Calculated properties

Q: What does PET-OMat-S (machine-learned potential) give for InAl₂NSb₂ in Cm (remark: without LO-TO splitting)?
A: The highest-frequency Γ mode without LO–TO splitting is 786 cm⁻¹.

Q: What does hybrid DFT (HSE06) give for NiMo in Pm-3m?
A: The calculated Eg is 0.00 eV.